Calculated properties

| crystal | space group | system | functional | minimum Al/Cd site-exchange energy [eV] |
|---|---|---|---|---|
| CdAl$_4$Sb$_4$Te | R3m, rhombohedral | elements: Al and Cd | DFT (r2SCAN) | 0.22 |